Simulation summary

formula, system, method, result
Sb_4 cluster on the clean W-terminated WC(0001) surface, lowest-energy flat-lying configuration, r²SCAN+rVV10, shortest Sb-Sb distance within the cluster 3.55 Å; shortest distance to a surface W atom 2.74 Å; net Bader charge on the cluster -1.12 e; net Hirshfeld spin moment on the cluster 0.0 μB; adhesion energy against the free cluster frozen in this shape (positive if bound) 16.50 eV
Sb6 cluster adsorbed on clean TiC(100), lowest-energy flat-lying configuration, r²SCAN+rVV10, shortest Sb-Sb distance within the cluster 2.90 Å; shortest distance to a surface C atom 2.14 Å; net Bader charge on the cluster 0.94 e; net Hirshfeld spin moment on the cluster 0.0 μB; adhesion energy against the free cluster frozen in this shape (positive if bound) 11.52 eV